Computed values

- reaction CHF2Br(g) + e⁻ → CF2Br⁺(g) + H⁻(g) + e⁻: ωB97M-V//ωB97X-D3(BJ) (remark: not checked against measurements) thermochemical threshold energy at 0 K 11.77 eV
- zinc-blende GaAs, H at an interstitial site (H_i), charge state -1: PBEsol (remark: from a small supercell, whose images affect the defect strongly) distance from H to As (the 4th to 6th nearest As) 2.91 Å, stretching force constant between H and As (the 4th to 6th nearest As) 1.1 eV/Å²